{"formula": "Pb3TaPO8", "sg": "R3m", "xc": "HSE06", "calculated bandgap [eV]": 3.95}
{"formula": "CuO (cupric oxide)", "sg": "Fm-3m", "case": "under an applied pressure of 4 GPa", "xc": "WC", "DOS(EF) [states/eV per atom]": 0.696, "average vF [10⁵ m/s]": 4.826}
{"formula": "HfTi2V3N6", "sg": "C2/m", "case": "-1% uniaxial deformation along [001]", "xc": "GFN1-xTB (tight binding)", "remark": "doubtful: it relaxed to a cell whose proportions differ from the given one's by over 8%", "cell volume per atom [Å3/atom]": 8.5}
{"formula": "cubic rubidium lead bromide", "xc": "PBE", "incompressibility [GPa]": 19}
{"formula": "Hf3ZrS8", "sg": "C2/m", "case": "+3% uniaxial strain along [001]", "xc": "CHGNet 0.3.0+D3(BJ) (machine-learned potential)", "cell volume per atom [Å3/atom]": 22.3}
{"formula": "Al2AsSb", "sg": "R3m", "xc": "PET-OMat-S (machine-learned potential)", "remark": "without LO-TO splitting", "maximum zone-center phonon frequency (no LO-TO splitting) [cm⁻¹]": 349}
{"formula": "MoSSe", "sg": "P-6m2", "case": "(0001) in-plane biaxial strain of +1%", "xc": "GFN1-xTB (tight binding)", "remark": "doubtful: it relaxed to a cell whose proportions differ from the given one's by over 8%", "harmonic mean of the directional hole effective masses [m_e]": 1.425, "strain-induced change in total energy [meV/atom]": 1.990, "mean in-plane stress σ∥ (positive = tensile) [GPa]": 1.650}
{"formula": "Pb3HfTi2O9", "sg": "Cmmm", "xc": "PBE", "cell volume per atom [Å3/atom]": 13.1}